Computed values

rev-vdW-DF2 run on reaction Ru(C6H6)(chd)* → Ru(cyclo[CH2CHCHCHCHCH])(C6H6)* + H* on Ru(0001), chd: 1,3-cyclohexadiene finished: C-H bond length in the transition state (breaking bond) = 1.57 Å, TS imaginary mode frequency with a frozen slab (absolute value) = 874 cm^-1, net charge on the adsorbate at the saddle point (Bader partitioning) = -0.02 e, ZPE correction to Ea,fwd = -0.15 eV